formula; system; functional; remark; result
the aqueous cleavage of the Ga-As bond of Ga(OH)2(H2O)-AsH2 (a cluster model of GaAs) by H2SO4; 3 further explicit waters, etchant at 1 mol/L, its parts already together, an alternative to the lowest path found, a path on which the metal first binds the new group; ωB97M-V/SMD//B3LYP-D4; "this method missed its lab check; the vibrations don't confirm a saddle; the metal has fewer neighbors than in many solids, so may react far more easily than its film; the metal may hold too few waters; ωB97M-V's barriers on metals are below measured ones"; activation free energy at 25 °C (largest rise from the reactants or any earlier minimum) 74.2 kJ mol⁻¹
aqueous-phase Si–N bond breaking by H2SO4 in silicon nitride modeled by the Si(NH2)2F-NHSiH3 cluster; associative route in 1 M pre-associated etchant with 3 extra explicit solvent waters, an alternative to the lowest-lying route located; ωB97M-V/SMD//B3LYP-D4; "this method missed its lab check; ωB97M-V's Si-N barriers are far below those from measured etch rates"; activation free energy at 25 °C (largest rise from the reactants or any earlier minimum) 38.3 kJ mol⁻¹
the aqueous oxidation of the Ge-Si bond of GeH3-SiH3 (a cluster model of SiGe) by H2O2; 3 further explicit waters, etchant at 1 mol/L, an alternative to the lowest path found, one-step oxidation; ωB97M-V/C-PCM//B3LYP-D4; "this method missed its lab check; ωB97M-V's barriers for Ge and SiGe are far above those from measured etch rates"; activation free energy at 25 °C (largest rise from the reactants or any earlier minimum) 145.8 kJ mol⁻¹
the aqueous cleavage of the Si-N bond of Si(NH2)2(OH)-N(SiH3)2 (a cluster model of silicon nitride) by water (helped by H3PO4); 3 further explicit waters, etchant at 1 mol/L, associative path; r2SCAN-D4/SMD//B3LYP-D4; "this method missed its lab check; probably overstates the barrier, as another protonated group would leave first; ωB97M-V's Si-N barriers are far below those from measured etch rates"; "activation free energy at 25 °C (largest rise from the reactants or any earlier minimum) 56.7 kJ mol⁻¹; base-10 logarithm of the per-bond Eyring rate in s⁻¹ at 25 °C and an etchant concentration of 1 mol L⁻¹ 2.9"
splitting in aqueous solution, by the F⁻ anion with the NH4⁺ cation, of the Si–N bond in the Si(NH2)2(OH)-NHSiH3 cluster used to model silicon nitride; associative route in 1 M pre-associated etchant with 3 extra explicit solvent waters, an alternative to the lowest-lying route located; ωB97M-V/C-PCM//B3LYP-D4; "this method missed its lab check; ωB97M-V's Si-N barriers are far below those from measured etch rates"; activation free energy at 25 °C (largest rise from the reactants or any earlier minimum) 61.2 kJ mol⁻¹
the aqueous cleavage of the Si-N bond of Si(NH2)3-NH2 (a cluster model of silicon nitride) by water (helped by NH3); 3 further explicit waters, etchant at 1 mol/L, associative path; LC-ωPBE-D3(BJ)/SMD//B3LYP-D4; "this method missed its lab check; ωB97M-V's Si-N barriers are far below those from measured etch rates"; "activation free energy at 25 °C (largest rise from the reactants or any earlier minimum) 66.9 kJ mol⁻¹; base-10 logarithm of the per-bond Eyring rate in s⁻¹ at 25 °C and an etchant concentration of 1 mol L⁻¹ 1.1"
the aqueous cleavage of the B-O bond of [B(OH)F2-OSiH3]⁻ (a cluster model of borosilicate glass) by water; 3 further explicit waters, in pure water, dissociative path; LC-ωPBE-D3(BJ)/SMD//B3LYP-D4; "this method missed its lab check; rough, as its top isn't a saddle"; "activation free energy at 25 °C (largest rise from the reactants or any earlier minimum) 113.6 kJ mol⁻¹; lg(k/s⁻¹) per bond from Eyring theory in pure H2O at 25 °C -7.1"
the aqueous cleavage of the B-O bond of B(OH)F-OSi(OH)3 (a cluster model of borosilicate glass) by water; 3 further explicit waters, in pure water, associative path; PBE0-D3(BJ)/SMD//B3LYP-D4; this method missed its lab check; "activation free energy at 25 °C (largest rise from the reactants or any earlier minimum) 31.4 kJ mol⁻¹; lg(k/s⁻¹) per bond from Eyring theory in pure H2O at 25 °C 7.3"
the aqueous cleavage of the Sn-O bond of Sn(CH3)(OH)2-OSn(OH)2CH3 (a cluster model of a tin-oxo resist) by H3PO4; 3 further explicit waters, etchant at 1 mol/L, an alternative to the lowest path found, a path on which the metal first binds the new group; r2SCAN-D4/SMD//B3LYP-D4; "this method missed its lab check; rough, as a constrained structure stands in for a saddle; the metal has fewer neighbors than in many solids, so may react far more easily than its film; the metal may hold too few waters; ωB97M-V's barriers on metals are below measured ones; forms with a further bridge, which can be much lower, were left out"; activation free energy at 25 °C (largest rise from the reactants or any earlier minimum) 28.8 kJ mol⁻¹
cleavage of the Si–O bond by aqueous HF2⁻ in the Si(OSiH3)(OH)2-OSiH3 cluster model of SiO2; explicit solvation by 3 further H2O, 1 mol dm⁻³ etchant, by an associative mechanism; ωB97M-V/C-PCM//B3LYP-D4; this method missed its lab check; "activation free energy at 25 °C (largest rise from the reactants or any earlier minimum) 50.9 kJ mol⁻¹; base-10 logarithm of the per-bond Eyring rate in s⁻¹ at 25 °C and an etchant concentration of 1 mol L⁻¹ 3.9"
the aqueous cleavage of the Ge-O bond of GeCl3-OGeH3 (a cluster model of GeO2) by F⁻; 3 further explicit waters, etchant at 1 mol/L, associative path; ωB97M-V/C-PCM//B3LYP-D4; "this method missed its lab check; rough, as its top isn't a saddle"; "activation free energy at 25 °C (largest rise from the reactants or any earlier minimum) 49.2 kJ mol⁻¹; base-10 logarithm of the per-bond Eyring rate in s⁻¹ at 25 °C and an etchant concentration of 1 mol L⁻¹ 4.2"
aqueous cleavage of the Sb-O bond of Sb(OH)2-OSb(OH)2 (a cluster model of the native oxide of a III-V compound of Sb) by H2O2 (keeping its O-O bond); explicit solvation by 3 further H2O, 1 mol dm⁻³ etchant, by an associative mechanism; r2SCAN-D4/SMD//B3LYP-D4; this method missed its lab check; "activation free energy at 25 °C (largest rise from the reactants or any earlier minimum) 49.5 kJ mol⁻¹; base-10 logarithm of the per-bond Eyring rate in s⁻¹ at 25 °C and an etchant concentration of 1 mol L⁻¹ 4.1"
the aqueous cleavage of the Si-O bond of Si(CH3)(OH)2-OH (a cluster model of a low-k organosilicate) by HF with H3O⁺; 3 further explicit waters, etchant at 1 mol/L, its parts already together, associative path; LC-ωPBE-D3(BJ)/SMD//B3LYP-D4; this method missed its lab check; "activation free energy at 25 °C (largest rise from the reactants or any earlier minimum) 69.0 kJ mol⁻¹; per-bond log10 TST rate (rate in s⁻¹) for 1 M preassociated etchant at T = 25 °C 0.7"
aqueous W-O scission with H2SO4 as the etching species (WO2(OH)-OWO2OH cluster for WO3); pathway via initial coordination of the entering group to the metal, an alternative to the lowest one located, 3 additional explicit waters, preassembled etchant at 1 mol/L; ωB97M-V/C-PCM//B3LYP-D4; "this method missed its lab check; rough, as a constrained structure stands in for a saddle; the metal has fewer neighbors than in many solids, so may react far more easily than its film; the metal may hold too few waters; ωB97M-V's barriers on metals are below measured ones; forms with a further bridge, which can be much lower, were left out"; activation free energy at 25 °C (largest rise from the reactants or any earlier minimum) 65.1 kJ mol⁻¹
aqueous oxidation of the Si-Si bond of SiH2(OH)-SiH2BH3⁻ (a cluster model of boron-doped silicon) by peracetic acid; reactants plus 3 explicit H2O, etchant conc. 1 M, multistep oxidative route; ωB97M-V/C-PCM//B3LYP-D4; this method missed its lab check; "activation free energy at 25 °C (largest rise from the reactants or any earlier minimum) 99.2 kJ mol⁻¹; base-10 logarithm of the per-bond Eyring rate in s⁻¹ at 25 °C and an etchant concentration of 1 mol L⁻¹ -4.6"
HF2⁻-induced Si–O bond scission in Si(CH3)(OH)2–OSiH3 (low-k OSG cluster model) in aqueous solution; explicit solvation by 3 further H2O, 1 mol dm⁻³ etchant, by an associative mechanism; ωB97M-V/SMD//B3LYP-D4; this method missed its lab check; "activation free energy at 25 °C (largest rise from the reactants or any earlier minimum) 57.8 kJ mol⁻¹; base-10 logarithm of the per-bond Eyring rate in s⁻¹ at 25 °C and an etchant concentration of 1 mol L⁻¹ 2.7; log10 k_Eyring (second order, per bond, k in L mol⁻¹ s⁻¹, dilute limit, 25 °C) 2.7"
hydrolysis of the Si–N bond in the SiBN cluster model Si(OH)3-NHBH2 by H2O in aqueous solution; associative pathway in pure water, 3 extra explicit H2O; r2SCAN-D4/SMD//B3LYP-D4; "this method missed its lab check; ωB97M-V's Si-N barriers are far below those from measured etch rates"; "activation free energy at 25 °C (largest rise from the reactants or any earlier minimum) 95.2 kJ mol⁻¹; lg(k/s⁻¹) per bond from Eyring theory in pure H2O at 25 °C -3.9"
Ge–Si bond cleavage in Ge(SiH3)(OH)2-SiH3 (a cluster model of SiGe) by aqueous F⁻ in the presence of NH4⁺; with 3 extra water molecules treated explicitly, 1 mol L⁻¹ preassembled etchant, via an associative pathway; r2SCAN-D4/SMD//B3LYP-D4; "this method missed its lab check; ωB97M-V's barriers for Ge and SiGe are far above those from measured etch rates"; "activation free energy at 25 °C (largest rise from the reactants or any earlier minimum) 125.1 kJ mol⁻¹; per-bond log10 TST rate (rate in s⁻¹) for 1 M preassociated etchant at T = 25 °C -9.1"
cleavage of the Nb–O bond by aqueous HF2⁻ in the NbO(OH)2-ONbO(OH)2 cluster model of Nb2O5; 3 additional explicit waters, etchant concentration 1 mol/L, via initial coordination of the entering group to the metal; PBE0-D3(BJ)/SMD//B3LYP-D4; "this method missed its lab check; the metal has fewer neighbors than in many solids, so may react far more easily than its film; the metal may hold too few waters; ωB97M-V's barriers on metals are below measured ones; forms with a further bridge, which can be much lower, were left out"; "activation free energy at 25 °C (largest rise from the reactants or any earlier minimum) 32.5 kJ mol⁻¹; base-10 logarithm of the per-bond Eyring rate in s⁻¹ at 25 °C and an etchant concentration of 1 mol L⁻¹ 7.1"
Si–C bond scission by water in the low-k SiOCH cluster model SiF3–CH3 under aqueous conditions; associative pathway in pure water, 4 extra explicit H2O; LC-ωPBE-D3(BJ)/SMD//B3LYP-D4; this method missed its lab check; "activation free energy at 25 °C (largest rise from the reactants or any earlier minimum) 150.8 kJ mol⁻¹; lg(k/s⁻¹) per bond from Eyring theory in pure H2O at 25 °C -13.6"
the aqueous cleavage of the Si-O bond of Si(OH)F2-OSiH3 (a cluster model of SiO2) by OH⁻ with N(CH3)4⁺; 3 further explicit waters, etchant at 1 mol/L, its parts already together, an alternative to the lowest path found, associative path; ωB97M-V/C-PCM//B3LYP-D4; this method missed its lab check; activation free energy at 25 °C (largest rise from the reactants or any earlier minimum) 59.4 kJ mol⁻¹
the aqueous cleavage of the Si-O bond of SiH2(OH)-OSiH3 (a cluster model of hydrogen silsesquioxane) by OH⁻; 3 further explicit waters, etchant at 1 mol/L, associative path; PBE0-D3(BJ)/SMD//B3LYP-D4; this method missed its lab check; "activation free energy at 25 °C (largest rise from the reactants or any earlier minimum) 48.7 kJ mol⁻¹; base-10 logarithm of the per-bond Eyring rate in s⁻¹ at 25 °C and an etchant concentration of 1 mol L⁻¹ 4.3"
hydrolysis of the Si–Si bond in the SiGe cluster model Si(GeH3)(SiH3)(OH)-SiH3 in aqueous solution; associative reaction in pure water with 3 more waters included explicitly, alternative to the lowest route found; LC-ωPBE-D3(BJ)/SMD//B3LYP-D4; this method missed its lab check; activation free energy at 25 °C (largest rise from the reactants or any earlier minimum) 122.6 kJ mol⁻¹
the aqueous cleavage of the Si-O bond of Si(OH)F2-OSiH3 (a cluster model of SiO2) by NH2O⁻; 3 further explicit waters, etchant at 1 mol/L, associative path; LC-ωPBE-D3(BJ)/SMD//B3LYP-D4; this method missed its lab check; "activation free energy at 25 °C (largest rise from the reactants or any earlier minimum) 70.0 kJ mol⁻¹; base-10 logarithm of the per-bond Eyring rate in s⁻¹ at 25 °C and an etchant concentration of 1 mol L⁻¹ 0.5"